Computed values

PBE+D3 run on MgCu in P4mm finished: heat of formation = -0.04 eV per atom
DFT (PBEsol) run on NaLaZr2O6 in Imm2 finished: heat of formation = -3.24 eV per atom
PET-OMat-S (machine-learned potential) run on Co3NiIn2 in Amm2 (remark: doubtful: it relaxed to a cell whose proportions differ from the given one's by over 8%) finished: heat of formation = 0.16 eV per atom
DFT-LDA run on GeSb2Se4 in R3m (remark: doubtful: it includes the strain energy of another functional's geometry) finished: heat of formation = -0.26 eV per atom